When CaZn3RuO6 (R-3c) is calculated with r²SCAN (remark: doubtful: the cell and its end members may not have kept one structure), the energy relative to the composition-weighted average of Ca4RuO6 and Zn4RuO6 in their R-3c forms is 66.06 meV/atom.

We ran TPSS on a neutral Pt vacancy (next to 1 Ge, 4 Pt and 5 Si) in Pt7PdGe3Si5 (Pm) (32-atom cell) and found that its average DOS within approximately ±0.4 eV of the Fermi level is 0.270 states/eV per atom.

We ran rigid-ion Morse (force field) on ordered Mg0.5Zn0.5O (Pna21, orthorhombic) and found that its average volume per atom is 11.9 Å³/atom.

We ran HSE on a neutral bismuth-on-tellurium antisite (next to 1 Bi, 1 Ge and 2 Sb) in GeBiSbTe4 (P2, monoclinic) (28-atom simulation cell) and found that its calculated energy gap between occupied and unoccupied states is 0.000 eV.

When ordered ScIn0.8Ga0.2 (P4/mmm, tetragonal) is calculated with r²SCAN+SOC, the average DOS within approximately ±0.2 eV of the Fermi level is 0.766 states/eV per atom.

We ran r²SCAN on Sb substituting for Se in Cu2CdSiS2Se2 (Fmm2) (1 in 8) and found that its cell parameter a is 7.873 Å, its unit-cell parameter b is 8.001 Å, its unit-cell parameter c is 10.68 Å, its average bond length at the dopant site (4 nearest neighbors) is 2.569 Å and its lattice volume change on a per-atom basis is 1.645 %.

When an arsenic-on-sulfur substitution (site 2 of 3) in Sr2ZnS3 (strontium zinc sulfide) (Pnma, orthorhombic) (1 of 24 replaced) is calculated with SOGGA, the net spin magnetisation per cell is 1.001 μB and the largest local spin magnetic moment μ_spin is 0.287 μB.

When Mg2Sc2Ag3 (R-3m) is calculated with vdW-DF, the average DOS within approximately ±0.2 eV of the Fermi level is 0.560 states/eV per atom.